Simulation summary

4H-SiC (space group P63mc), interstitial Ru, net spin 0 μB at charge 0 and 1 μB at charge -1 / DD-r²SCAN + one-dimensional multiphonon theory with HSE06 coupling (remark: one charge is never the lowest (negative U); such values missed their lab check badly, and real capture can be far faster) / electron-capture cross section of the 0 charge state at 300 K, direct multiphonon process: 2e-16 cm²